With HSEsol, we obtain for Ga on Sn's site next to Sb on Sn's site in rutile SnO2 [P42/mnm] (in its lowest form at each charge) (remark: the supercell may bias an open shell's anisotropy; not checked against measurements) a biaxial strain coefficient of the formation energy ((001) plane, tensile strain positive) in charge state +1, Fermi energy at the valence-band maximum of 82 meV/% and a linear coefficient of E_f(ε) for uniaxial stress in the [100] direction, ε > 0 in tension, charge state +1, ε_F at the VBM of 16 meV/%.
With DD-r²SCAN, we obtain for a pair made of a zirconium-on-gallium substitution and a beryllium-on-gallium substitution in beta-Ga2O3 [C2/m] (most favourable atomic arrangement for each defect charge) (remark: the supercell may bias an open shell's anisotropy; not checked against measurements) a biaxial strain coefficient of the formation energy ((001) plane, tensile strain positive) in charge state +1, Fermi energy at the valence-band maximum of -9 meV/% and a linear coefficient of E_f(ε) for uniaxial stress in the [100] direction, ε > 0 in tension, charge state +1, ε_F at the VBM of 0 meV/%.
Calculations on a pair made of a nitrogen-on-oxygen substitution and a germanium-on-silicon substitution in α-quartz SiO2 (most favourable atomic arrangement for each defect charge) with DFT-HSE06 (remark: the supercell may bias an open shell's anisotropy; not checked against measurements) yield a biaxial strain coefficient of the formation energy ((001) plane, tensile strain positive) in charge state +1, Fermi energy at the valence-band maximum of -5 meV/%, a rate of change of the formation energy with uniaxial-stress tensile strain along [100], q = +1, Fermi energy at the valence band edge, lowest value over orientations of -18 meV/% and a strain coefficient of the formation energy (tension positive) for uniaxial loading along [100] with free lateral relaxation, most positive over orientations, charge +1, Fermi level at E_V of 6 meV/%.
With DD-r²SCAN, we obtain for a pair made of a zirconium-on-aluminum substitution and a zirconium-on-aluminum substitution in α-Al2O3 (most favourable atomic arrangement for each defect charge) (remark: the supercell may bias an open shell's anisotropy; not checked against measurements) a biaxial strain coefficient of the formation energy ((001) plane, tensile strain positive) in charge state -1, Fermi energy at the valence-band maximum of -754 meV/%, a rate of change of the formation energy with uniaxial-stress tensile strain along [100], q = -1, Fermi energy at the valence band edge, lowest value over orientations of -313 meV/% and a strain coefficient of the formation energy (tension positive) for uniaxial loading along [100] with free lateral relaxation, most positive over orientations, charge -1, Fermi level at E_V of -239 meV/%.